Simulation summary

Q: What does r2SCAN-D4//ωB97X-D3(BJ) give for the gas-phase DEA channel Ta(CF3)Cl4 + e⁻ → TaCl4 + CF3⁻ (remark: not checked against measurements)?
A: The thermochemical onset at 0 K is 0.60 eV.

Q: What does ωB97M-V//ωB97X-D3(BJ) give for the gas-phase dissociative electron attachment e⁻ + SnMe(NH2)3 → Sn(NH2)3⁻ + CH3 (remark: not checked against measurements)?
A: The thermochemical onset at 0 K is 0.81 eV.

Q: What does ωB97M-V//ωB97X-D3(BJ) give for the formation of the CO⁺/S⁻ ion pair in electron collisions with free COS molecules (remark: not checked against measurements)?
A: The thermochemical onset at 0 K is 15.29 eV.

Q: What does r2SCAN-D4//ωB97X-D3(BJ) give for the gas-phase ion-pair formation e⁻ + GaCl2(NEtMe) → GaCl2⁻ + NEtMe⁺ (rearranged) + e⁻ (remark: not checked against measurements)?
A: The thermochemical onset at 0 K is 5.30 eV.

Task: estimate the PBE0-D3(BJ)//ωB97X-D3(BJ) result for the gas-phase dissociative electron attachment e⁻ + ZnEt(NHtBu) → Zn(NHtBu) + C2H5⁻ (remark: not checked against measurements).
Answer: thermochemical onset at 0 K 3.25 eV

Q: What does PBE0-D3(BJ)//ωB97X-D3(BJ) give for the gas-phase dissociative electron attachment e⁻ + CF2Cl → CF2 + Cl⁻ (remark: not checked against measurements)?
A: The thermochemical onset at 0 K is -1.13 eV.

Q: What does PBE0-D3(BJ)//ωB97X-D3(BJ) give for the gas-phase dissociative electron attachment e⁻ + Hdmamp → CH3C(CH2)(CH3)OH⁻ + NMe2 (parent molecule: 1-dimethylamino-2-methyl-2-propanol) (remark: not checked against measurements)?
A: The thermochemical onset at 0 K is 2.71 eV.

Task: estimate the PBE0-D3(BJ)//ωB97X-D3(BJ) result for the gas-phase dissociative ionization e⁻ + B(OEt)2 → B(OEt) + OEt⁺ (rearranged) + 2 e⁻ (remark: not checked against measurements).
Answer: thermochemical onset at 0 K 10.07 eV

Task: estimate the B2GP-PLYP-D3(BJ)//ωB97X-D3(BJ) result for the TaCl3Br⁺ + Br + 2e⁻ channel in electron ionization of gaseous TaCl3Br2 (remark: not checked against measurements).
Answer: thermochemical onset at 0 K 10.04 eV

Q: What does r2SCAN-D4//ωB97X-D3(BJ) give for the gas-phase dissociative electron attachment e⁻ + AlMe2(OSiMe3) → AlMe(OSiMe3) + CH3⁻ (remark: not checked against measurements)?
A: The thermochemical onset at 0 K is 3.38 eV.

Q: What does PBE0-D3(BJ)//ωB97X-D3(BJ) give for the gas-phase ion-pair formation e⁻ + TeHPh → TeH⁻ + Ph⁺ + e⁻ (remark: not checked against measurements)?
A: The thermochemical onset at 0 K is 8.90 eV.

Q: What does CCSD(T)//ωB97X-D3(BJ) give for the formation of the TaHCl2⁺/H⁻ ion pair in electron collisions with free TaH2Cl2 molecules (remark: not checked against measurements)?
A: The thermochemical onset at 0 K is 10.10 eV.